[vdW-DF2] TDMAZ adsorbate on the otherwise clean Pd(111) surface, coverage 0.95 per nm², intact: shortest interfacial Zr-Pd bond, adsorbate Zr to substrate Pd = 2.91 Å